1. hydroxylated α-Al<sub>2</sub>O<sub>3</sub>(0001) surface with 15.3 bridging OH groups per nm², Sb atom (in C4H10O2Sb; bonded to 2 O, and to O of the surface) of the adsorbed product of the step O-H* + Sb(OEt)3 → O-Sb(OEt)2* + EtOH, coverage 0.73 per nm²: r2SCAN+rVV10 (remark: the product may have lower forms) bond distance R(Sb–O) 2.01 angstrom, antimony–oxygen bond distance to the surface 1.94 angstrom, height above the topmost non-hydrogen atom of the adsorbate-free surface 1.9 angstrom